CSi [F-43m, no. 216], recoiling C atom, individual trajectory, 184-atom cell, T = 0 K, struck atom bound to 4 Si atoms and given 20.6 eV of kinetic energy, directed about 3° from [111] and 68° from the direction of a bonding partner, Si atom 3.2 Å forward along the recoil axis at a lateral offset of 1.6 Å / r2SCAN molecular dynamics / PKA displacement at t = 24.14 fs 2.80 Å / PKA displacement at t = 36.26 fs 3.57 Å / PKA displacement at t = 53.8 fs 4.07 Å / PKA displacement at t = 81.77 fs 3.69 Å / PKA displacement at t = 120.54 fs 3.36 Å / PKA displacement at t = 182 fs 3.06 Å
GeH4 on clean Ge(100)-p(2×2) with buckled dimers, not dissociated, surface concentration 0.78E14 cm-2 / rev-vdW-DF2//r2SCAN+rVV10 (remark: the same calculation in r2SCAN+rVV10 missed its lab check; at best metastable, as a reacted form is lower in r2SCAN+rVV10) / E_ads (negative for stable adsorption) -0.30 eV
gas-phase silyl group transfer between AlH(CH3)2 and SiH4 producing AlH(SiH3)(CH3) and CH4 / r2SCAN-D4//ωB97X-D3(BJ) (remark: not checked against measurements) / H(TS) − H(separated reactants) at 298 K on the singlet (S = 0) surface 100.4 kJ mol⁻¹
reaction BH(PH3)(g) + e⁻ → B(PH3)⁺(g) + H⁻(g) + e⁻ / PBE0-D3(BJ)//ωB97X-D3(BJ) (remark: not checked against measurements) / thermodynamic energy threshold E_thr at 0 K 10.46 eV
GaInO4Zn [R3m, no. 160], Li_In center, ordered structure, charge state -2, phonon-carrier scattering neglected, defect concentration 1×10²⁰ cm⁻³, directionally averaged / r2SCAN + T-matrix and Boltzmann transport (remark: this method missed its lab check on dopants that give free carriers; the defect's scattering is probably a little low; the real, disordered material conducts heat much less well; rough, as an atom is too loosely held to be harmonic) / κ_lat(200 K) 30.4 W/(m K) / κ_lat(400 K) 14.4 W/(m K) / κ_lat(600 K) 9.60 W/(m K)
amorphous In-Ga-Zn oxide (In:Ga:Zn = 2:1:1), Zn atom (with a share of the trapped electrons; neighbours O at 1.93, 2.01 and 2.22 Å; nearest metal Ga at 2.37 Å; 4.56 Å from the defect) at an O vacancy holding one H (charge -1; as H on metal; the missing O was bonded to 3 In and 1 Ga; nearest metals In at 1.8 Å, In at 2.4 Å, Ga at 2.6 Å, In at 3.5 Å and In at 3.6 Å) / HSE06 ΔSCF on r2SCAN geometries (remark: not checked against measurements; a learned potential made the glass; it may ionize in a larger cell; metals trap two of the electrons, and in HSE06 such forms are almost never as stable as charge +1; includes a lasting rearrangement of the glass; without the cell's charged background, about 0.2 eV higher per unit of positive charge) / Zn 2p chemical shift in binding energy, referenced to the average of all Zn sites in the defect-free film -0.35 eV
fluorinated α-Al2O3(0001) (15.3 bridging F/nm²) with adsorbed CH3, not dissociated, surface concentration 0.73E14 cm-2 / ωB97M-V//r2SCAN+rVV10 (remark: not checked against measurements) / E_ads (negative for stable adsorption) -0.11 eV
tetragonal (P42/nmc) ZrO2 with Si on 3.12% of the cation sites and uncompensated vacancies on 1.56% of the O sites, stress-free, one quasi-random Zr31SiO63 cell / HSE06 on r2SCAN+rVV10 geometries (remark: not checked against measurements) / top of the occupied states relative to that of the polar Pca2_1 phase, anion-aligned -0.29 eV / anion-aligned conduction band edge, with the polar Pca21 phase's conduction band edge as zero -0.07 eV
Σ3 (22-1)/(001)[1-10] asymmetric tilt grain boundary in CsCl-type RuAl / DFT-PBEsol (remark: not checked against measurements) / GBE (grain boundary energy) 1.281 J m-2
gas-phase dissociative electron attachment e⁻ + SbH2Et → SbHEt + H⁻ / PBE0-D3(BJ)//ωB97X-D3(BJ) (remark: not checked against measurements) / thermodynamic energy threshold E_thr at 0 K 2.14 eV
OH-terminated α-cristobalite SiO2(101) with 4.9 single Si-OH groups per nm², band of the O-C stretch of CH3 bonded to O (mixed with the skeletal bend at Hf bonded to five O; the 3rd highest in wavenumber of 3 such; one mode per cell) at the reacting site after the step O-H* + Hf(OMe)4 → O-Hf(OMe)3* + MeOH, cell area 1.6 nm² / DFT-PBEsol (remark: not checked against measurements; the product may have lower forms; rough, from few k-points) / IR intensity per cell summed over both in-plane directions 220 km/mol
MoCl5 on Cl-precovered Mo(110) (8.0 Cl/nm²), surface cell area 1.12 nm² / RPBE//rev-vdW-DF2 (remark: the same calculation in rev-vdW-DF2 missed its lab check on clean surfaces; the layer rearranges into a higher form than its reference, and a lower one may exist; an adsorbed state may be short-lived; it may split as it lands; it binds differently on the clean surface) / shift in adsorption energy vs. the clean surface (positive if weaker) 4.45 eV
AlH(CH3)2 + SiH2Cl2 → AlH2(CH3) + SiHCl2CH3 ligand-exchange transition state in the gas phase, on the singlet potential energy surface / ωB97X-D3(BJ) / r(Al–C) for the bond being broken 2.09 Å / Al-C Mayer bond order (breaking bond) 0.60 / r(Si–H) for the bond being broken 1.60 Å / Si-H Mayer bond order (breaking bond) 0.53 / length of the developing aluminum–hydrogen bond 1.70 Å / Mayer bond order of the forming Al-H bond 0.38
bare copper(111), reaction C5H7O2* + H2O → Hacac + OH* at a full inhibitor layer of acetylacetone (enol) (bound by Hacac → C5H7O2* + ½ H2; 2.7 per nm²), 1.48 nm² supercell / RPBE//r2SCAN+rVV10 (remark: r2SCAN+rVV10 missed its lab check on layers' densities and losses; from a constrained structure, not a true saddle) / E_TS relative to the separated reactants 0.28 eV
amorphous InGaZnO_x (In/Ga/Zn molar ratio 1/1/2), Zn atom (bonded to 4 O at 1.87 to 2.12 Å), quenched sample no. 6, free of defects / LAK on r2SCAN geometries (remark: such values missed their lab check; a learned potential made the glass) / ⁶⁷Zn NMR quadrupolar coupling parameter C_Q 26.4 MHz
aqueous conversion of [Zn(H3SiO4)(H2O)5]⁺ (octahedral, singlet, ligand bound by 1 O, protonated at O ×3) to [Zn(H3SiO4)(H2O)4]⁺ (trigonal bipyramidal, singlet, ligand bound by 1 O, protonated at O ×3), balanced by liquid water; ligand, in any protonation state: silicate / ωB97M-V/SMD//B3LYP-D4 with no outer waters (remark: not checked against measurements) / standard Gibbs energy difference (products − reactants) at 25 °C 6.4 kJ mol⁻¹